Calculations on an interstitial Fe atom in zinc oxide (ZnO) (RTA at 300 K, q = +3, S = 5/2, n$_{def}$ = 1×10²⁰ cm⁻³, without phonon–carrier scattering) with PBEsol (partly with r²SCAN force constants) + T-matrix and Boltzmann transport (remark: the same calculation in r2SCAN missed its lab check on dopants that give free carriers; the defect's scattering is probably a little low; leaves out scattering by the defect's spin or reorientation) yield an upper cutoff frequency for 50% of the cumulative phonon thermal conductivity of 1.5 THz and a phonon MFP Λ at κ$_{cum}$/κ$_L$ = 50% of 110 nm. With r²SCAN + T-matrix and Boltzmann transport, we obtain for a La dopant on an In site in bixbyite In$_2$O$_3$ (In site with C2 symmetry, charge state +2, free-carrier scattering neglected, defect concentration 1 × 10²⁰ cm⁻³, at 300 K, within the RTA) (remark: this method missed its lab check on dopants that give free carriers; the defect's scattering is probably a little low; rough, as an atom is too loosely held to be harmonic) an upper cutoff frequency for 50% of the cumulative phonon thermal conductivity of 1.7 THz and a phonon MFP Λ at κ$_{cum}$/κ$_L$ = 50% of 56 nm. With HSE06 (partly with r²SCAN force constants) + T-matrix and Boltzmann transport, we obtain for interstitial B in ZnInGaO4 (R3m) (ordered model, charge +3, no free-carrier scattering, 1e20 defects/cm³, 300 K, relaxation-time approximation) (remark: the same calculation in r2SCAN missed its lab check on dopants that give free carriers; the defect's scattering is probably a little low; the real, disordered material conducts heat much less well) an upper cutoff frequency for 50% of the cumulative phonon thermal conductivity of 1.2 THz and a phonon MFP Λ at κ$_{cum}$/κ$_L$ = 50% of 290 nm. With r²SCAN + T-matrix and Boltzmann transport, we obtain for W on Ga's site in α-Ga2O3 (R-3c) (charge +3, no free-carrier scattering, 1e20 defects/cm³, 300 K, relaxation-time approximation) (remark: this method missed its lab check on dopants that give free carriers; the defect's scattering is probably a little low) an upper cutoff frequency for 50% of the cumulative phonon thermal conductivity of 2.2 THz and a phonon MFP Λ at κ$_{cum}$/κ$_L$ = 50% of 57 nm. Calculations on Zn on Si's site in 4H-SiC (P63mc) (4H polytype, hexagonal (h) Si site, charge -1, 1 unpaired electron, no free-carrier scattering, 1e20 defects/cm³, 300 K, relaxation-time approximation) with HSE06 (partly with r²SCAN force constants) + T-matrix and Boltzmann transport (remark: the same calculation in r2SCAN missed its lab check on dopants that give free carriers; the defect's scattering is probably a little low; leaves out scattering by the defect's spin or reorientation; rough, as its electronic state depends on the k-points) yield an upper cutoff frequency for 50% of the cumulative phonon thermal conductivity of 2.6 THz and a phonon MFP Λ at κ$_{cum}$/κ$_L$ = 50% of 1800 nm.